{"formula": "C6FI2N3O6", "sg": "No. 5", "case": "uniaxially strained by +2% along [001], zero transverse strain", "xc": "rVV10", "total energy per atom referenced to zero strain [meV/atom]": 0.764, "applied uniaxial stress (σ > 0 for tension) [GPa]": 0.671}